Calculated properties

r2SCAN predicts that a-Hf₂₆.₆La₈.₇Al₄.₄O₃₅N₂₅.₃ (remark: a learned potential made the glass) has a static k value of 21.6.
r2SCAN gives a-Zr-La-Nb-O (cation ratio Zr:La:Nb = 58:25:17) (remark: a learned potential made the glass) a static k value of 25.7.
r2SCAN gives amorphous antimony-tellurium-selenium (35 at.% Sb, 5 at.% Te and 60 at.% Se) (remark: a learned potential made the glass) a static k value of 30.3.
r2SCAN predicts that a-(La₀.₇₆Al₀.₂₄)₂O₃ (remark: a learned potential made the glass) has a static k value of 23.4.
r2SCAN predicts that a-Ti-Zr-Nb-Si-O (cation ratio Ti:Zr:Nb:Si = 38:30:19:13) (remark: a learned potential made the glass) has a static k value of 21.6.
r2SCAN predicts that a-Si₂₂.₃Mg₁₁.₁B₄.₁Ca₃.₇O₄₅.₃N₁₃.₅ (remark: a learned potential made the glass) has a static k value of 7.72.
r2SCAN gives a-La₃₇.₁Hf₃.₂O₅₄.₉N₄.₈ (remark: a learned potential made the glass) a static k value of 28.8.
r2SCAN predicts that amorphous Hf51Al29Ta20 oxide (remark: a learned potential made the glass) has a static k value of 14.2.
r2SCAN predicts that amorphous germanium-arsenic-selenium (5 at.% Ge, 23 at.% As and 72 at.% Se) (remark: a learned potential made the glass) has a static k value of 9.39.
r2SCAN predicts that amorphous La60Al40 oxide (remark: a learned potential made the glass) has a static k value of 18.9.
r2SCAN predicts that amorphous germanium-arsenic-selenium (40 at.% Ge, 24 at.% As and 36 at.% Se) (remark: a learned potential made the glass) has a static k value of 16.5.
r2SCAN predicts that a-Si-Al-Zr-O (cation ratio Si:Al:Zr = 56:25:19) (remark: a learned potential made the glass) has a static k value of 6.88.
r2SCAN predicts that amorphous germanium-selenium (16 at.% Ge and 84 at.% Se) (remark: a learned potential made the glass) has a static k value of 8.01.
r2SCAN predicts that a-Si₃₀.₅B₇.₆O₄₀.₈N₂₁ (remark: a learned potential made the glass) has a static k value of 4.65.
r2SCAN predicts that amorphous Hf49Ta25Ti14Nb12 oxide (remark: a learned potential made the glass) has a static k value of 19.5.
r2SCAN gives amorphous In43Sn40Zr17 oxide (remark: a learned potential made the glass) a static k value of 17.2.
r2SCAN gives a-Hf-Si-Al-O (cation ratio Hf:Si:Al = 74:19:7) (remark: a learned potential made the glass) a static k value of 14.0.
r2SCAN predicts that a-Si₃₀.₄Ca₇.₁O₅₁.₉N₁₀.₆ (remark: a learned potential made the glass) has a static k value of 6.71.
r2SCAN predicts that a-Nb-Ga-Te-O (cation ratio Nb:Ga:Te = 37:7:56) (remark: a learned potential made the glass) has a static k value of 23.7.
r2SCAN predicts that a-Al-Hf-O (cation ratio Al:Hf = 52:48) (remark: a learned potential made the glass) has a static k value of 13.0.
r2SCAN predicts that amorphous arsenic-antimony-tellurium-selenium (30 at.% As, 24 at.% Sb, 26 at.% Te and 20 at.% Se) (remark: a learned potential made the glass) has a static k value of 28.1.
r2SCAN predicts that a-Zn-Ga-Sn-O (cation ratio Zn:Ga:Sn = 49:38:13) (remark: a learned potential made the glass) has a static k value of 13.4.
r2SCAN predicts that amorphous Hf37Si27Al20Zr16 oxide (remark: a learned potential made the glass) has a static k value of 12.2.
r2SCAN gives a-Si₂₆.₁Al₇.₆Zr₄.₂O₄₂.₉N₁₉.₃ (remark: a learned potential made the glass) a static k value of 7.79.